At the GGA-PBE level, a neutral manganese vacancy (V_Mn) in manganochromite (manganese(II) chromite) (28-atom cell, from the pure elements) (remark: doubtful) shows a formation energy of 2.27 eV.
At the r²SCAN level, a neutral Ni vacancy in RuPd2NiGe2 (P-4m2) (24-atom cell, from the pure elements) shows a formation energy of 0.24 eV.
According to rev-vdW-DF2, Al₅BN₆ (P-62m, No. 189) has a shear modulus (Hill average) of 46.74 GPa, a Young's modulus (Hill average) of 121.9 GPa and a Poisson's ratio (Hill average) of 0.304.
According to MACE-MPA-0 (machine-learned potential), Ta2AsP (Imm2) has a bulk modulus of 202 GPa.